Within r2SCAN, TiTa2Mn in P4/mmm, tetragonal (remark: metallic, and in good metals electrons carry most of the heat) is found to have a bulk over shear modulus of 2.24, a longitudinal sound speed of 4.99 km/s, a transverse sound speed of 2.64 km/s, a mean sound speed of 2.95 km/s, a Debye temperature of 350 K and a minimum lattice thermal conductivity of 0.91 W/(m K).
Y2RhGe in P2_1/m, monoclinic was studied in r2SCAN (remark: metallic, and in good metals electrons carry most of the heat), where its bulk over shear modulus equals 2.98, its longitudinal sound speed equals 4.43 km/s, its transverse sound speed equals 2.13 km/s, its mean sound speed equals 2.40 km/s, its Debye temperature equals 254 K and its minimum lattice thermal conductivity equals 0.61 W/(m K).
Within r2SCAN, Hf4CN in Imma, orthorhombic (remark: metallic, and in good metals electrons carry most of the heat) is found to have a bulk over shear modulus of 3.42, a longitudinal sound speed of 4.19 km/s, a transverse sound speed of 1.92 km/s, a mean sound speed of 2.17 km/s, a Debye temperature of 257 K and a minimum lattice thermal conductivity of 0.71 W/(m K).
CaMn3O6 in P2_1/c, monoclinic was studied in r2SCAN+U, where its bulk over shear modulus equals 1.86, its longitudinal sound speed equals 7.10 km/s, its transverse sound speed equals 3.97 km/s, its mean sound speed equals 4.42 km/s, its Debye temperature equals 594 K and its minimum lattice thermal conductivity equals 1.7 W/(m K).